FeOF (Pmn21), -3.6% biaxial strain in the (001) plane, other dimensions held
functional: GGA-PBEsol
largest spin moment on one atom: 3.354 μB
mean in-plane stress, positive in tension: -11.72 GPa
experiment: unstrained FeOF (tetragonal, P42/mnm): ordered moment 4.8 μB (for Fe, neutron diffraction)

FeBe3CsF9 (P1, No. 1)
functional: PBE+U
largest spin moment on one atom: 3.800 μB

MnK6Se4 (P6_3mc, No. 186), ferromagnetic configuration
functional: r2SCAN0
largest spin moment on one atom: 4.484 μB

K3NaFeCl6 (R-3m)
functional: HSE06 hybrid DFT
largest spin moment on one atom: 3.654 μB

Fe2CaBaO6 (P4/mmm, No. 123), ferromagnetic (001) planes stacked antiferromagnetically
functional: GGA-PBEsol
largest spin moment on one atom: 2.806 μB
energy relative to the ferromagnetic start: 41.18 meV per Fe atom

AlCo2VO6 (R3, No. 146)
functional: r2SCAN meta-GGA
largest spin moment on one atom: 2.461 μB

Gd2PbSe4 (I-42d)
functional: PBE+U
largest spin moment on one atom: 6.880 μB

Rb2MnSe2 (Ibam), +5.4% shear strain between [010] and [100]
functional: DFT-LDA
largest spin moment on one atom: 4.624 μB